Simulation summary

F on O's site in amorphous InGaZnO4, at an O site originally bonded to Ga at 1.83 Å, Ga at 1.85 Å, Zn at 1.96 Å | HISS (remark: a learned potential made the glass; not checked against measurements; one site in one model; includes a lasting rearrangement of the glass) | Fermi level, counted upwards from the conduction band minimum, at which the ion takes two electrons and parts into a neutral O vacancy and a distant ion (charge +1) -0.05 eV
F occupying the oxygen site in amorphous 5:1:6 In-Ga-Zn oxide, on a threefold-coordinated O site with In neighbors at 2.14, 2.20 and 2.21 Å in the pristine host | HSE06 (relaxed in HSE06) (remark: a learned potential made the glass; not checked against measurements; one site in one model) | Fermi level, counted upwards from the conduction band minimum, at which the ion takes two electrons and parts into a neutral O vacancy and a distant ion (charge +1) 0.54 eV